DFT results

[transition-state theory on HSE06-D3(BJ)//r2SCAN+rVV10 with a ωB97M-V cluster correction] α-cristobalite SiO2(101) with 4.9 single silanols per nm², etch step (*O)3SiCl + HF(g) + H2O(g) → (*O)2SiClF + *OH + H2O(g) (HF breaking the Si-O back bond, with H2O as the proton's relay), 1.63 nm² cell (remark: r2SCAN+rVV10 missed its lab check on barriers; a higher saddle may lie on the way; a lower path may exist): log10(k/s⁻¹) for barrier crossing from the adsorbed state at 25 °C = -15.4, log10(k/s⁻¹) for barrier crossing from the adsorbed state at 250 °C = -3.8, log10(k/s⁻¹) for barrier crossing from the adsorbed state at 600 °C = 2.4
[LAK on r2SCAN geometries] a-In–Ga–Zn–O with cation ratio In:Ga:Zn = 2:1:1, Ga atom (bonded to 5 O at 1.88 to 2.19 Å), defect-free, melt-quenched sample 5 (remark: such values missed their lab check; a learned potential made the glass): C_Q (e²qQ/h) of ⁷¹Ga = 10.5 MHz
[r2SCAN+rVV10 on rescaled PBEsol geometries] Ru [P63/mmc, No. 194], [1-100]-oriented open step edge on the (0001) face, not reconstructed, height of one monolayer (remark: this method missed its lab check; run without spin, though a magnetic state lies lower): isolated-step energy per unit length (extrapolated from terrace widths of 4.0 to 9.4 Å) = 256.7 meV/Å
[PW6B95-D3(BJ)//ωB97X-D3(BJ)] gas-phase reaction SiCl(CH3)3 + Si(OH)(NH2)3 → Si(CH3)3(OSi(NH2)3) + HCl, second reactant: a molecular model of a silanol on nitride; surface modeled: silicon nitride (remark: not checked against measurements): ΔH‡ (298 K, singlet path, vs. separated reactants) = 86.4 kJ/mol
[r2SCAN on r2SCAN+rVV10 geometries] amorphous As2Se3, reaction As-Se + H2O → As-OH + H-Se of one molecule with one As-Se bond, at one 2.5 Å bond picked as typical, with the attacked As bonded to 3 Se, and the leaving Se to 2 As at an angle of 88° to the bond (remark: barely checked against measurements; a learned potential made the glass; probably about 0.2 eV too low, to judge by coupled cluster on molecules; the attacked bond doesn't fully break): energy of the transition state with respect to the separated reactants (free molecule and glass) = 1.45 eV, barrier height from the molecule's lowest-energy configuration adjacent to the bond = 1.22 eV
[harmonic transition-state theory on RPBE//rev-vdW-DF2] elementary step SiBr3N(CH3)2* → SiBr2N(CH3)2* + Br* on Si-terminated MoSi2(10-11) (hexagonal phase) (remark: the saddle is mainly another motion than the bond's breaking; the reactant is unbound in this method, so this means little): log10(k_f/s⁻¹) at 200 °C = 1.3, log10(k_f/s⁻¹) at 300 °C = 3.0, log10(k_f/s⁻¹) at 400 °C = 4.3
[HSE06] Si-I, (S_Si + F_i) complex, minimum-energy configuration at every charge state: trap level E_t − E_v (0/+) = 1.09 eV, pressure coefficient of the (+1/0) charge transition level with respect to the valence band edge = -11 meV/GPa, pressure coefficient of the energy separation from the (+1/0) level up to the CBM = -6 meV/GPa
[PBEsol] Hf0.5Zr0.5O2:Sr (Pca2₁, 9.38% cation-site substitution, 4.69% of O sites vacant for charge balance), unstressed, disorder represented by a single Zr15Hf14Sr3O61 quasirandom cell (remark: not checked against measurements): arithmetic mean of the Voigt and Reuss bulk moduli = 187 GPa, G_VRH = 79 GPa
[harmonic transition-state theory on optB88-vdW//rev-vdW-DF2] reaction Rh(acac)(cod)* → Rh(acac)* + cod* on Rh(211) precovered with 11.2 H per nm², 1.78 nm² cell, acac: acetylacetonate, cod: 1,5-cyclooctadiene (remark: the same calculation in rev-vdW-DF2 missed its lab check on clean surfaces' barriers; a lower path may have been missed; only an estimate, as no saddle converged; may be too fast, as any rise to the separated fragments isn't counted): log10(k_f/s⁻¹) at 200 °C = 4.8, log10(k_f/s⁻¹) at 300 °C = 6.2, log10(k_f/s⁻¹) at 400 °C = 7.2, log10 γ (reaction probability per gas-phase collision with the surface, no blocking by the layer, 300 °C) = 0.0
[r2SCAN-D4/SMD//B3LYP-D4] the aqueous oxidation of the Si-Si bond of SiH2(OH)-Si(SiH3)3 (a cluster model of silicon) by H2O2, 3 further explicit waters, etchant at 1 mol/L, multistep oxidation (remark: this method missed its lab check; a structure keeps a stray imaginary mode): Gibbs free energy at 25 °C of adduct intermediate Int1 referenced to the infinitely separated reactants = 54.1 kJ/mol
[LDA on r2SCAN+rVV10 geometries] a free-standing (111) film of 5 cation layers cut from non-polar orthorhombic (Pbcn) Hf0.5Zr0.5O2, indexed on a 4.9 × 5.7 × 5.2 Å cell, Hf and Zr in alternate planes, with 4 H2O taken up on each face per 48 Å² cell (remark: not checked against measurements): total energy referenced to the bulk monoclinic (P21/c) crystal and isolated H2O molecules at T = 0 K = -14.2 meV per cation, energy of the uncleaved crystal above the bulk monoclinic phase (space group P21/c) = 194.4 meV per cation
[LC-ωPBE-D3(BJ)/SMD//B3LYP-D4] Si–O bond hydrolysis of SiF3-OH in water, pure water, 3 explicit water molecules added, via the associative pathway (remark: this method missed its lab check): ΔG(TS4) vs. separated reactants (Si–O cleavage, 25 °C) = 25.3 kJ/mol, Gibbs energy ΔG of the post-reactive complex relative to the reactants at infinite separation (25 °C) = 1.9 kJ/mol
[ωB97M-V//ωB97X-D3(BJ)] the gas-phase dissociative ionization e⁻ + GeF4(PMe3) → GeF4 + PMe3⁺ + 2 e⁻ (remark: not checked against measurements): thermochemical threshold at 0 K = 8.63 eV
[r2SCAN] wurtzite GaN [P63mc], B on Ga's site next to a vacancy of Ga, net spin 3 μB at charge 0 and 2 μB at charge -1, in a metastable form at charge -1 (remark: the spin is unsure; such barriers missed their lab check, and real ones can be far lower): Marcus barrier height for electron trapping at the defect with charge 0 = 0.70 eV, classical hole capture barrier at charge -1 from the configuration coordinate diagram = 0.31 eV, hole capture barrier from Marcus theory (initial charge state -1) = 0.29 eV
[r2SCAN] amorphous InGaZnO4 of low density (5.53 g/cm³), Ga atom (bonded to 4 O; 3.08 Å from the defect) at interstitial H (charge -1; as H on metal; nearest metals Zn at 1.6 Å, Zn at 2.0 Å, Zn at 2.6 Å, Ga at 3.1 Å and Ga at 3.2 Å) (remark: not checked against measurements; a learned potential made the glass; usually not the lowest form at this charge; without the cell's charged background, about 0.2 eV higher per unit of positive charge; with the core hole its sign may differ): initial-state Ga 1s core-level shift (CLS) from the mean Ga binding energy in the defect-free film = -0.07 eV, defect-induced initial-state shift in the Ga 1s binding energy of the same atom = -0.04 eV
[a collision-limit estimate on ωB97M(2)//PBE0-D3(BJ)] gas-phase reaction MoO(NH2)4 → MoO(NH2)3 + NH2 (remark: not checked against measurements): upper bound on log10(k∞/s⁻¹) at 200 °C = -5.0, upper bound on log10(k∞/s⁻¹) at 300 °C = -0.7, upper bound on log10(k∞/s⁻¹) at 400 °C = 2.3
[transition-state theory on rev-vdW-DF2//r2SCAN+rVV10] amorphous Al2O3 film surface with an areal OH density of 7.2/nm², reaction [C2H5S2]* + MoO2Cl2 → Cl* + [C2H5S2]MoO2Cl at a full inhibitor layer of 1,2-ethanedithiol (bound by ethanedithiol + OH* → C2H5S2* + H2O; 2.7 per nm²), less one molecule per cell,, 1.11 nm² supercell, gas pressure 10 Pa (remark: not checked against measurements; one patch of a glass that a learned potential made; the slab has a lower form; with estimated vibrations): log10 of the net rate per site in s⁻¹ at 250 °C, ignoring competing reactions = 3.3, log10 of the net rate per site in s⁻¹ at 400 °C, ignoring competing reactions = 2.2, log10 of the net rate per site in s⁻¹ at 550 °C, ignoring competing reactions = 1.6
[RPBE] Si vacancy on Si-terminated W5Si3-type W5Si3(101), most stable rearrangement of the surface atoms found with 1×1 periodicity (remark: not checked against measurements; a lower form of the defect may exist; uses lower magnetic states in which it wasn't relaxed): effective formation energy at 300 °C relative to the stoichiometric bulk crystal = 0.51 eV
[scalar-relativistic MP2] two-atom system of uncharged La and Hf in free space, b = 0 trajectory on the lowest electronic state found, as a function of relative translational energy (remark: not checked against measurements; lacks spin-orbit coupling, which matters here): minimum internuclear distance at a collision energy of 30 eV = 1.527 Å, minimum internuclear distance at a collision energy of 100 eV = 1.251 Å
[RPBE//rev-vdW-DF2] Al(CH3)2I on Al-terminated Al3Ta(110) (remark: the same calculation in rev-vdW-DF2 missed its lab check on binding energies; some starts fell apart, so it may be short-lived): free energy of adsorption with harmonic vibrational contributions at 200 °C and 10 Pa = 0.75 eV, free energy of adsorption with harmonic vibrational contributions at 300 °C and 10 Pa = 1.04 eV, free energy of adsorption with harmonic vibrational contributions at 400 °C and 10 Pa = 1.32 eV
[DLPNO-CCSD(T)/CBS//B3LYP-D4 plus ωB97M-V/SMD solvation] Ge–Si bond oxidation in Ge(SiH3)(OH)2-SiH3 (SiGe model cluster) by aqueous HO2⁻, explicit solvation by 3 extra H2O, etchant conc. 1 M, nonconcerted oxidation, alternate mechanism to the lowest found (remark: this method missed its lab check; ωB97M-V's barriers for Ge and SiGe are far above those from measured etch rates): Δ‡G at 25 °C (greatest increase from the reactants or any preceding local minimum) = 28.2 kJ/mol
[LAK on r2SCAN geometries] a-In–Ga–Zn–O with cation ratio In:Ga:Zn = 1:2:1, In atom (neighbours O at 2.05, 2.07, 2.21 and 2.46 Å; nearest metal Ga at 3.00 Å; 3.46 Å from the defect) with the most spin in its sphere at an O vacancy holding one H (charge 0; as H on metal; the missing O was bonded to 1 In and 2 Ga; nearest metals Ga at 1.9 Å, Ga at 1.9 Å, Zn at 3.0 Å, Ga at 3.1 Å and Ga at 3.2 Å) (remark: a learned potential made the glass; this form is never the stable one in HSE06): atomic s spin population ρ_s in the PAW sphere = 0.175 electrons, α minus β p-electron population in the atom's PAW sphere = 0.091 electrons, d-projected spin population within the atomic PAW sphere = -0.005 electrons
[HSE06] zinc and molybdenum co-doped tetragonal-phase ZrO2 (P42/nmc), at 3.12% and 3.12% of cation sites, respectively, unstressed, disorder represented by a single Zr30ZnMoO64 quasirandom cell (remark: the same calculation in r2SCAN+rVV10 missed its lab check): mean static dielectric constant at fixed strain = 50.3, minimum principal value of the static relative permittivity tensor at fixed strain = 19.6, intermediate principal value of the clamped static dielectric tensor = 59.5, maximum principal value of the clamped static dielectric tensor (constant strain) = 71.9
[ωB97X-D3(BJ)] gaseous Co(allyl)(CO), name: (allyl)(carbonyl)cobalt: shortest Co–C bond length (central atom to ligand) = 1.807 Å, center-to-ligand d_max(Co–C) = 2.189 Å, C-Co-allyl angle = 143 degrees